First-principles data

Crystal, Space group, Case, Functional, Remark, Result
tetragonal Al3 Cu1 Mo2, P4/mmm, (001) in-plane biaxial strain of -2%, r²SCAN+D3(BJ)-ATM, doubtful, energy difference ΔE with respect to the unstrained lattice 9.429 meV/atom
orthorhombic Ni5 Pt7, Pmm2, (010) in-plane biaxial strain of +2%, PET-OMat-S (machine-learned potential), -, energy difference ΔE with respect to the unstrained lattice 10.83 meV/atom; half-trace of the in-plane stress tensor (compression negative) 6.306 GPa